Crystal, Space group, System, Theory, Remark, Result
Ti₆O (100) surface, "Cmmm, #65", 8.8 Å film, GGA-PBEsol, -, density of states within about 0.2 eV of the Fermi energy 1.306 states/eV per atom
TiIr₄Al₅ (110) surface, "P4/mmm, #123", 8.3 Å film, rev-vdW-DF2, -, density of states within about 0.2 eV of the Fermi energy 0.517 states/eV per atom
Nb₃W, "R-3m, #166", -, LDA, -, density of states within about 0.2 eV of the Fermi energy 1.144 states/eV per atom; average electron speed at the Fermi level 5.503 10⁵ m/s
URuB₄ (010) surface, "Cmmm, #65", 14.0 Å film, WC, -, density of states within about 0.2 eV of the Fermi energy 1.033 states/eV per atom
HfTe, P4/nmm, -, rVV10, -, density of states within about 0.2 eV of the Fermi energy 0.689 states/eV per atom; average electron speed at the Fermi level 3.135 10⁵ m/s
CaRuRhAs2, I-4m2, "(100) surface, 4.1 Å film", GGA-PBEsol, doubtful, density of states within about 0.2 eV of the Fermi energy 0.732 states/eV per atom
CaPtGe, "Imm2, #44", -, r²SCAN, -, density of states within about 0.2 eV of the Fermi energy 0.339 states/eV per atom
Hf4CuZn3, P4/mmm, "(110) surface, 4.6 Å film", BEEF-vdW, doubtful, density of states within about 0.2 eV of the Fermi energy 0.991 states/eV per atom
UPtIn (10-10) surface, "P-62m, #189", 6.3 Å film, LDA, -, density of states within about 0.2 eV of the Fermi energy 3.287 states/eV per atom; spin polarization near the Fermi level 69.25 %; maximum local spin moment 2.321 Bohr magnetons
FeIrCo₄, "Pmmm, #47", -, LDA, not the ground state, density of states within about 0.2 eV of the Fermi energy 1.669 states/eV per atom; spin polarization near the Fermi level -4.54 %; maximum local spin moment 2.281 Bohr magnetons
niobium gallium carbide MAX phase (11-20) surface, "P6₃/mmc, #194", 7.8 Å film, GGA-PBEsol, -, density of states within about 0.2 eV of the Fermi energy 0.623 states/eV per atom
LaPdNiGe₂, "P4/nmm, #129", -, SOGGA, -, density of states within about 0.2 eV of the Fermi energy 0.600 states/eV per atom
WRuNi2, I-4m2, "(100) surface, 5.5 Å film", HSE06, -, density of states within about 0.2 eV of the Fermi energy 0.704 states/eV per atom
Rh₂Au₃Zn₄, "P-3m1, #164", -, r²SCAN+D3(BJ)+SOC, -, density of states within about 0.2 eV of the Fermi energy 0.250 states/eV per atom
TiRh₂Si (100) surface, "I4/mmm, #139", 7.8 Å film, r²SCAN, -, density of states within about 0.2 eV of the Fermi energy 0.594 states/eV per atom
SrPtZn (10-10) surface, "P-62m, #189", 18.8 Å film, r²SCAN+SOC, -, density of states within about 0.2 eV of the Fermi energy 0.285 states/eV per atom